DFT results

formula; symmetry; theory; V/N [A^3/atom]
Fe3O4F2; C2/m; r2SCAN+U; 10.6
RbBa4P3O; I4/mcm; r2SCAN+rVV10; 29.6
HfTi3N; Pmn2_1; r2SCAN; 15.6
MnSiTe3; R-3; r2SCAN+rVV10; 28.1
Y3Ir2Sn4; C2/m; r2SCAN; 23.6
Ni9AlSi2; P4/mmm; r2SCAN; 10.6
NaNi4(CO3)3(OH)3·3H2O; P63; r2SCAN+U+rVV10; 8.6
C14H11KO4; C2/c; r2SCAN+rVV10; 9.9
NbMnP; P-62m; r2SCAN; 13.6
Fr2Fe3S4; Ibam; r2SCAN+rVV10; 24.8
Li6NI2Br; I4/m; r2SCAN; 19.8
ScZnGaSn; Pmmm; r2SCAN; 18.7